Calculations on a surface Ti atom (bonded to 5 N, and to O of the adsorbate; 0.1 Å below the adsorbate-free surface's top heavy atom; one of 4 alike) beside intact adsorbed W(CO)6 on clean TiN(100) surface (surface coverage 0.86 nm⁻²) with r2SCAN ΔSCF on r2SCAN+rVV10 geometries (remark: its lab check passed, but had no case like this; its calibration, in a metal, may not carry over) yield a Ti 2p3/2 core-level binding energy relative to EF (calibrated against one experimental peak) of 454.94 eV.
Calculations on a surface Ti atom (bonded to H and 8 Si; level with the adsorbate-free surface's top heavy atom) beside intact adsorbed SiH2Cl2 on bare (001) surface of C54-TiSi₂ (surface coverage 0.64 nm⁻²) with PBEsol ΔSCF on r2SCAN+rVV10 geometries (remark: its lab check passed, but had no case like this; the thin slab distorts; the surface is metastable, as it has a lower form; its calibration, in a metal, may not carry over; at best metastable, as a reacted form is lower) yield a Ti 2p3/2 core-level binding energy relative to EF (calibrated against one experimental peak) of 453.87 eV.